adsorbate-free Co(0001), surface Co atom (bonded to 9 Co, and to Si and Cl of the adsorbate; 0.2 Å above the adsorbate-free surface's top heavy atom) beside reacted Si(nPr)Cl3 (split into C3H7ClSi (on Co) and 2 × Cl (on Co)), coverage 1.19 per nm² by RPBE ΔSCF on r2SCAN+rVV10 geometries (remark: its lab check passed, but had no case like this; other products may be lower; about the mean of a spin-split line) → Co 2p3/2 core-level shift with respect to the substrate line -0.16 eV
bare CoSi2(111), ending in a Si-Co-Si trilayer, surface Co atom (bonded to 7 Si, and to S of the adsorbate; 0.5 Å below the adsorbate-free surface's top heavy atom) beside reacted H2S (split into SH (on Co and Si) and H (on Co)), coverage 0.91 per nm² by RPBE ΔSCF on r2SCAN+rVV10 geometries (remark: its lab check passed, but had no case like this; other products may be lower) → Co 2p3/2 core-level shift with respect to the substrate line -0.18 eV